Calculated properties

orthorhombic palladium nickel germanide PdNiGe2 (Pmc21, #26) was studied in SevenNet-l3i5 (machine-learned potential), where its volume equals 15 Å³ per atom.